DFT results

Calculations on Sr3Cu4Si4 in No. 71 with r2SCAN meta-GGA yield a volume of 19.9 Å³/atom.
With r2SCAN meta-GGA, we obtain for LiAgZrSe3 in No. 11 a volume of 23.1 Å³/atom.
Calculations on CaMnRuGe2 in No. 119 with r2SCAN meta-GGA yield a volume of 17.9 Å³/atom.
Calculations on K6AuCl5 in No. 12 with r2SCAN+rVV10 yield a volume of 31.2 Å³/atom.